DFT results

According to DFT-LDA, a freestanding sheet of 1T-SnSSe (3 monolayers) (remark: doubtful) has an electron affinity χ of 5.3 eV.
At the rev-vdW-DF2 level, a sheet of SnPtS2Se2 in Pm (3 layers) (remark: doubtful) shows an electron affinity χ of 5.6 eV.
According to DFT-LDA, the (100) surface of Li3Cl2I in I4/mmm (3.9 Å film) has an electron affinity χ of 2.2 eV.
At the AM05 level, the (11-20) face of InGa2SbAs2 in P3m1 (slab thickness = 10.7 Å) shows an electron affinity χ of 3.9 eV.
At the LAK level, the (110) face of Cd3SSe2 in Cmc2_1 (slab thickness = 12.7 Å) shows an electron affinity χ of 4.3 eV.
According to r2SCAN meta-GGA, the (010) face of Ga2AlN3 in Imm2 (slab thickness = 9.5 Å) has an electron affinity χ of 3.7 eV.
At the WC level, a freestanding sheet of Mo4S6TeSe (remark: doubtful) shows an electron affinity χ of 4.3 eV.
At the r²SCAN+rVV10 level, a sheet of W2MoS3Se3 in Cm (1 layer) (remark: doubtful) shows an electron affinity χ of 3.7 eV.
At the DFT (PBE) level, the (100) surface of Na4MgTe2Cl2 in I4/mmm (11.8 Å film) shows an electron affinity χ of 2.9 eV.
At the PBE+D3(BJ) level, a freestanding sheet of 1T-SnSe2 in P-3m1 (3 monolayers) shows an electron affinity χ of 5.3 eV. As measured, SnSe2 (P-3m1) has an electron affinity of 5.18 eV (n-type).
According to DFT (PBEsol), the (100) face of tetragonal ZrO2 (slab thickness = 7.2 Å) has an electron affinity χ of 2.6 eV. Measurements on ZrO2 (phase not stated) find an electron affinity of 2.5 eV.
According to DFT-LDA, the (11-20) face of PbSnSSe in R3m (slab thickness = 4.2 Å) has an electron affinity χ of 3.5 eV.